DFT results

| compound | symmetry | theory | remark | energy of mixing ΔE_mix (reference states: ZrNbSn and ZrNbGe, both in space group I4/mmm) [meV per atom] |
|---|---|---|---|---|
| Zr2Nb2SnGe | Cmcm | PBEsol | doubtful: the cell and its end members may not have kept one structure | 34.12 |
| Zr4Nb4SnGe3 | Amm2 | r²SCAN | doubtful: the cell and its end members may not have kept one structure | 23.11 |